Computed values

* cubic Ba<sub>6</sub>HfO<sub>8</sub> [#225], neutral Ba vacancy, 30-atom supercell: PBEsol+SOC (remark: doubtful: the moment doesn't fit the electron count, so bands are partly filled on this k-mesh) total spin magnetic moment of the cell 1.825 μB, max. atomic spin moment m<sub>s</sub> 0.257 μB, maximum absolute local orbital moment 0.005 μB
* coesite (SiO<sub>2</sub>), Zn-on-Si substitution (site 1 of 2), 1 out of 8: HSE (remark: doubtful: it includes the strain energy of another functional's geometry) energy of substitution 9.9 eV
* orthorhombic K<sub>2</sub>TiF<sub>5</sub> [#71], (100) slab, 6.0 Å thin film: PBEsol+DMFT maximum dynamically screened moment of a d shell in the paramagnetic state 0.976 μB, largest instantaneous d-electron local moment 1.201 μB, effective mass enhancement 1.000
* triclinic Mg<sub>2</sub>CdHgSe<sub>4</sub> [#1], Sb-on-Hg substitution, 1 out of 4: HSE computed highest occupied to lowest unoccupied eigenvalue gap 0.984 eV, total spin magnetic moment of the cell 1 μB, max. atomic spin moment m<sub>s</sub> 0.492 μB
* tetragonal ScMnFeB<sub>2</sub> [#119], neutral Mn on the Sc site, 25-atom supercell: PBEsol+DMFT maximum dynamically screened moment of a d shell in the paramagnetic state 3.336 μB, largest instantaneous d-electron local moment 3.566 μB
* monoclinic CuAsF<sub>5</sub> [#15], two-dimensional crystal, layer count 2: HSE06+D3 (remark: not the ground state) average distance from each atom to its closest neighbor 1.828 Å, thickness t measured between outermost atomic centres 8.130 Å, average layer-to-layer distance 4.660 Å
* monoclinic MgZrTiO<sub>5</sub> [#12], (100) slab, 10.0 Å thin film: LAK electron affinity 4.3 eV
* Ba2VS4 [I4/mmm]: MACE-MPA-0 (machine-learned potential) Hill-averaged shear modulus G<sub>H</sub> 25.61 GPa, Young's modulus (Voigt–Reuss–Hill average) 67.00 GPa, C<sub>11</sub> 81.50 GPa, C<sub>12</sub> 45.44 GPa, C<sub>13</sub> 40.64 GPa, C<sub>33</sub> 110.7 GPa
* monoclinic Hf<sub>6</sub>N<sub>5</sub> [#12], neutral N vacancy (site 2 of 3), 33-atom supercell: GGA-PBEsol electronic DOS in a window of about ±0.4 eV centered on the Fermi energy 0.366 states/eV per atom
* SrMg3SnN4 [Cm]: HSE computed minimum direct energy gap 2.066 eV
* tetragonal BaCaPt [#129], (100) slab, 4.7 Å thin film: r²SCAN+rVV10 E<sub>vac</sub> − E<sub>F</sub> 2.3 eV
* ScIn2AlN4 [R3m], Pb substituting for Al, 1 in 4: HSE computed maximum gap around the Fermi energy 1.160 eV, computed highest occupied to lowest unoccupied eigenvalue gap 0.000 eV
* monoclinic PtPdTe<sub>2</sub>Se<sub>2</sub> [#7]: GGA-PBEsol (remark: without LO-TO splitting) highest phonon wavenumber at q = 0 (without LO–TO splitting) 187 cm⁻¹
* cubic Cs<sub>3</sub>RbPb<sub>4</sub>Br<sub>12</sub> [#229]: GGA-PBEsol atomic volume 40 Å³ per atom
* orthorhombic Rh<sub>2</sub>CoCu<sub>2</sub>Al<sub>5</sub> [#38], (010) slab, 8.3 Å thin film: r²SCAN (remark: doubtful) E<sub>vac</sub> − E<sub>F</sub> 4.8 eV
* tetragonal NbRh<sub>3</sub>In<sub>2</sub> [#123]: TM electronic DOS in a window of about ±0.4 eV centered on the Fermi energy 0.548 states/eV per atom
* orthorhombic Ti<sub>5</sub>As<sub>2</sub>S [#55], O-on-S substitution, 1 out of 4: GGA-PBEsol energy of substitution -1.9 eV
* Ca4Au5In [P4/mmm], (110) surface, 10.1 Å film: r²SCAN average distance from each atom to its closest neighbor 2.983 Å, slab thickness between the outermost nuclei 7.956 Å, minimum distance between any two atoms 2.950 Å
* orthorhombic TiW<sub>2</sub>NbO<sub>8</sub> [#35]: GGA-PBEsol (remark: without LO-TO splitting) highest phonon wavenumber at q = 0 (without LO–TO splitting) 762 cm⁻¹
* tetragonal LaZrGe [#129], neutral Zr vacancy, 24-site supercell, all Δμ = 0 relative to the elemental phases: PET-MAD-S 1.6 (machine-learned potential) formation energy 1.8 eV
* rhombohedral TiNbMo<sub>4</sub>Ru<sub>2</sub> [#166], (10-10) slab, 3.8 Å thin film: HSE12s E<sub>vac</sub> − E<sub>F</sub> 3.9 eV
* wurtzite-derived MgGeN<sub>2</sub>, P-on-N substitution (site 2 of 2), 1 out of 16: MS2 (remark: doubtful: it includes the strain energy of another functional's geometry) energy of substitution 1.9 eV
* monoclinic Sr<sub>2</sub>In<sub>3</sub>Bi<sub>2</sub> [#12]: HSE computed band gap E<sub>g</sub> 0.0 eV
* rhombohedral Y<sub>4</sub>PdAg<sub>2</sub>Ga [#166], (10-10) slab, 4.3 Å thin film: r²SCAN E<sub>vac</sub> − E<sub>F</sub> 3.1 eV
* beta-B<sub>3</sub>Si: HSE enthalpy of formation 0.0 eV/atom
* HfCrRuAl [F-43m], (110) surface, 11.0 Å film: r²SCAN+SOC net magnetic moment μ 0.8 μB per atom
* tetragonal Sc<sub>2</sub>FeAl<sub>4</sub>Ge<sub>2</sub> [#139], (100) slab, 6.0 Å thin film: r²SCAN E<sub>vac</sub> − E<sub>F</sub> 4.2 eV
* La2Zn2CdGa2 [C2/m]: r²SCAN+SOC (remark: doubtful: it includes the strain energy of another functional's geometry) enthalpy of formation -0.5 eV/atom
* tetragonal WO3 [P4/ncc], Ir substituting for W, 1 in 8: r²SCAN energy of substitution 7.7 eV
* cubic Cs<sub>2</sub>PoAt<sub>6</sub> [#225], (111) slab, 20.7 Å thin film: GGA-PBEsol (remark: doubtful: the cell isn't fully relaxed) IP 5.3 eV
* tetragonal SrMoNiP<sub>2</sub> [#119], neutral interstitial Ni, 25-atom supercell: r²SCAN electronic DOS in a window of about ±0.4 eV centered on the Fermi energy 0.487 states/eV per atom
* MoCoGa [I4mm], (100) surface, 11.0 Å film: GGA-PBEsol net magnetic moment μ 0.1 μB per atom